DFT results

mBJ predicts that a neutral Mg vacancy defect (VMg) in Mg₂GeSe₄ [No. 121] (35-atom supercell) has a total spin magnetic moment of the cell of 2 Bohr magnetons and a max. atomic spin moment m_s of 0.304 Bohr magnetons.